Simulation summary

rhombohedral Y₂RhSe (No. 166), (10-14) facet | DFT (r2SCAN) | WF: 3.38 eV
Fr2O (Fm-3m) | hybrid DFT (HSE06) | computed E_g: 1.96 eV
Sc2MgC (R-3m) | DFT (r2SCAN) | total magnetic moment per atom: 0.00 μB per atom
monoclinic W₂Re₃O₂N₈H₅ (No. 8) | r2SCAN+rVV10 | computed E_g: 0.46 eV
cubic Co₂₁Al₂B₆ (No. 225) | DFT (r2SCAN) | bulk elastic modulus: 231 GPa
orthorhombic Mn₂GaB₂ (No. 65) | DFT (r2SCAN) | shear modulus G: 105 GPa | Young's modulus: 251 GPa
PaTaC2 (Pnma), (012) surface | DFT (r2SCAN) | surface energy: 2.68 J/m2
trigonal Zr₁₁NbSn₆ (No. 162) | DFT (r2SCAN) | mass per unit volume: 7.64 g cm⁻³ | energy above the convex hull of competing phases: 69 meV atom⁻¹ | cohesive energy (E_coh): 5.42 eV per atom | N(E_F): 0.37 per eV per atom